HSE06 predicts that O6Sc3Y in No. 206 has a theoretical band gap of 5.43 eV. an optimally tuned hybrid with spin-orbit coupling predicts that Ba3Cu2InO5ScTe2 in No. 12 has a theoretical band gap of 1.91 eV. HSE06 predicts that CaFe2O4-type BaLa2O4 has a theoretical band gap of 4.55 eV. HSE06 gives Bi6O17Ti4 in No. 1 a theoretical band gap of 3.64 eV. HSE06 gives Cl2In2O5Sr3 in No. 36 a theoretical band gap of 3.41 eV. HSE06 predicts that CsGaPo2 in No. 140 has a theoretical band gap of 1.37 eV. HSE06 gives Zn(SH)2 in Fdd2 a theoretical band gap of 4.32 eV. r2SCAN gives Ho2Rh12As7 in P-3 (remark: 4f levels left out) a theoretical band gap of 0.00 eV. r2SCAN predicts that Co2LaNaO5 in No. 11 has a theoretical band gap of 1.76 eV. G0W0 with spin-orbit coupling gives O2RbSb in No. 15 a theoretical band gap of 4.16 eV. HSE06 predicts that α-O7V2Zn2 has a theoretical band gap of 4.04 eV. HSE06 predicts that Cd14SnTe16 in No. 121 has a theoretical band gap of 0.66 eV.